Calculations on Cd5 Mg1 S4 Se2 in Cm with PBEsol yield a transverse speed of sound in a polycrystal of 1.855 km/s and an elastic Debye temperature of 211.6 K.
Calculations on PdPt5Ag2 in Immm with PET-MAD-S 1.6 (machine-learned potential) yield a transverse speed of sound in a polycrystal of 1.698 km/s and an elastic Debye temperature of 228.1 K.
Calculations on Mg1 Pb1 S2 in C2/m with PBEsol yield a transverse speed of sound in a polycrystal of 2.490 km/s and an elastic Debye temperature of 296.2 K.
With PET-OMAD-S (machine-learned potential), we obtain for Au3 Nb1 Ta1 in Cmcm a transverse speed of sound in a polycrystal of 1.825 km/s and an elastic Debye temperature of 238.1 K.
Calculations on S1 Sc2 Se1 in P6_3/mmc with PBEsol yield a transverse speed of sound in a polycrystal of 3.632 km/s and an elastic Debye temperature of 456.2 K.
Calculations on Ag1 Au5 Cd1 Pt1 in Immm with PET-OMAD-S (machine-learned potential) yield a transverse speed of sound in a polycrystal of 1.297 km/s and an elastic Debye temperature of 170.9 K.
Calculations on Ga1 Ir1 S1 in Pmn2_1 with PBEsol yield a transverse speed of sound in a polycrystal of 2.973 km/s and an elastic Debye temperature of 390.5 K.
With PBEsol, we obtain for Co1 Hf1 Ni1 Ti1 in Amm2 a transverse speed of sound in a polycrystal of 1.790 km/s and an elastic Debye temperature of 248.7 K.
With PBEsol, we obtain for Co3 Fe2 Ni1 in P4mm a transverse speed of sound in a polycrystal of 3.023 km/s and an elastic Debye temperature of 459.1 K.
With PET-MAD-S 1.6 (machine-learned potential), we obtain for Sc6 Se1 Si2 Te3 in C2 a transverse speed of sound in a polycrystal of 3.104 km/s and an elastic Debye temperature of 358.2 K.
Calculations on MgZn3Se4 in Pmm2 with PBEsol yield a transverse speed of sound in a polycrystal of 2.235 km/s and an elastic Debye temperature of 261.1 K.
Calculations on Al1 Ga1 N3 Sc1 in Imm2 with PBEsol yield a transverse speed of sound in a polycrystal of 5.136 km/s and an elastic Debye temperature of 795.9 K.
With PET-MAD-S 1.6 (machine-learned potential), we obtain for Ag4 Hf4 Sc3 Y1 in Cm a transverse speed of sound in a polycrystal of 1.827 km/s and an elastic Debye temperature of 220.0 K.
Calculations on Br4 Cs1 K1 Pd1 in I-4m2 with MACE-MPA-0 (machine-learned potential) yield a transverse speed of sound in a polycrystal of 1.151 km/s and an elastic Debye temperature of 109.5 K.
Calculations on Ge2 Hf1 O8 Pb1 in P2/m with PBEsol yield a transverse speed of sound in a polycrystal of 3.329 km/s and an elastic Debye temperature of 493.2 K.
With LDA, we obtain for Al1 Ga1 N1 P1 in Pmm2 a transverse speed of sound in a polycrystal of 4.067 km/s and an elastic Debye temperature of 548.4 K.
With PET-OMAD-S (machine-learned potential), we obtain for La2SbAs in P4/mmm a transverse speed of sound in a polycrystal of 1.420 km/s and an elastic Debye temperature of 151.8 K.
With PBEsol, we obtain for RbLiZn3O4 in Cm a transverse speed of sound in a polycrystal of 2.816 km/s and an elastic Debye temperature of 403.2 K.
With PBEsol, we obtain for Os1 P4 Ru1 in P2/m a transverse speed of sound in a polycrystal of 4.427 km/s and an elastic Debye temperature of 598.2 K.
Calculations on Cl2 I2 Rb1 S1 Ta1 in C2 with PBEsol yield a transverse speed of sound in a polycrystal of 1.113 km/s and an elastic Debye temperature of 112.9 K.
Calculations on B1 Ga1 In2 Sb4 in Pmm2 with PBEsol yield a transverse speed of sound in a polycrystal of 2.143 km/s and an elastic Debye temperature of 233.3 K.
Calculations on TaNb2Os3Rh6 in C2/m with PET-OMAD-S (machine-learned potential) yield a transverse speed of sound in a polycrystal of 3.255 km/s and an elastic Debye temperature of 443.3 K.
With PBEsol, we obtain for Cd5 Pb1 Se6 in C2/m a transverse speed of sound in a polycrystal of 2.020 km/s and an elastic Debye temperature of 235.7 K.
With PBEsol, we obtain for Cd2 Ga1 N4 P1 in Pmn2_1 a transverse speed of sound in a polycrystal of 3.338 km/s and an elastic Debye temperature of 482.6 K.
With PBEsol, we obtain for Lu1 N3 W1 in Pm a transverse speed of sound in a polycrystal of 2.400 km/s and an elastic Debye temperature of 329.7 K.
With PET-OMat-S (machine-learned potential), we obtain for Cu1 Pt2 Ru3 Sc3 Zr3 in Imm2 a transverse speed of sound in a polycrystal of 2.203 km/s and an elastic Debye temperature of 284.4 K.
With Stillinger-Weber (force field), we obtain for Cd1 S1 Se3 Te2 Zn5 in Cm a transverse speed of sound in a polycrystal of 2.434 km/s and an elastic Debye temperature of 277.2 K.
Calculations on BaSr2MgO in P4/mmm with PBEsol yield a transverse speed of sound in a polycrystal of 2.287 km/s and an elastic Debye temperature of 242.2 K.
Calculations on Al1 H3 Rb3 Sb3 Sc2 in R3 with PBEsol yield a transverse speed of sound in a polycrystal of 1.553 km/s and an elastic Debye temperature of 168.9 K.
With PBEsol, we obtain for Ga1 Pt1 V1 in P-62m a transverse speed of sound in a polycrystal of 2.360 km/s and an elastic Debye temperature of 326.4 K.
Calculations on Au2 S3 Si1 in Cc with PBEsol yield a transverse speed of sound in a polycrystal of 1.397 km/s and an elastic Debye temperature of 167.3 K.
With PBEsol, we obtain for Na2 Nb5 O16 Ta1 in P1 (remark: doubtful: the cell isn't fully relaxed) a transverse speed of sound in a polycrystal of 3.173 km/s and an elastic Debye temperature of 457.8 K.